LiCu$_{6}$O$_{8}$ [P-1]
functional: r²SCAN
shear modulus: 31 GPa
Young's modulus: 83 GPa

MoOsB$_{4}$ [P-6m2]
functional: r²SCAN
density: 9.90 g/cm³
energy above competing phases: 71 meV/atom
cohesive energy: 6.73 eV/atom
states at Fermi level: 0.28 per eV per atom

Sr$_{6}$Zn$_{3}$Ga$_{2}$Sn$_{2}$Se$_{16}$ [I2$_{1}$3]
functional: r2SCAN+rVV10
volume: 27.1 Å³ per atom

TlGa3(BO3)4 [R-3c]
functional: r2SCAN+rVV10, averaged at 300 K
mean hole mass: 3.07 mₑ

HfTi$_{3}$Si$_{4}$ [Pm], (210) surface plane
functional: r²SCAN
surface energy: 1.58 J/m²

Ti32CuC12N16 [R32], no spin
functional: r²SCAN
energy of formation: -1.48 eV per atom

Cs11La13N2Se3S20 [Pm]
functional: r2SCANh
calculated band gap: 2.10 eV

lithium calcium orthosilicate [I-42m]
functional: r2SCAN+rVV10
density: 3.00 g/cm³
energy above competing phases: -26 meV/atom
cohesive energy: 5.66 eV/atom

TaRePtZn [F-43m]
functional: r²SCAN
density: 17.03 g/cm³
cohesive energy: 5.95 eV/atom
states at Fermi level: 0.162 per eV per atom

Li$_{13}$W$_{15}$N$_{28}$ [R3]
functional: r²SCAN
energy of formation: -0.75 eV per atom

Li$_{2}$Pt$_{2}$In [R-3m], (0001) surface plane
functional: the study of adsorption in HSE06 (starting from r2SCAN+rVV10's structures)
adsorption energy of O by HSE06: 0.58 eV
adsorption energy of CO by HSE06: -1.53 eV
adsorption energy of O less that of CO by HSE06: 2.12 eV

GeSiB$_{5}$ [C2]
functional: r²SCAN
bulk modulus: 156 GPa